| compound | space group | system | measured | functional | calculated smallest valence-to-conduction band gap at the same k-point [eV] |
|---|---|---|---|---|---|
| zinc-blende BeSe | F-43m | +4.5% shear strain between [001] and [110] | unstrained BeSe (zincblende, F-43m): smallest direct gap 5.5 eV (direct gap at zone centre) | DD-RSH-CAM | 5.442 |
| CsKAuP | P21/m | - | - | r2SCAN | 1.010 |